compound  symmetry  theory  interband ε_2 averaged over 800–2500 nm
Al₃Cu₂PtZr₃  P6̄2m  r2SCAN  35
Ga₃Rh₂  P3̄m1  r2SCAN  21
BiCu₂Sc₂  P4/mbm  r2SCAN  33
Pt₇Pd₂CaSr₂  R3̄m  r2SCAN  44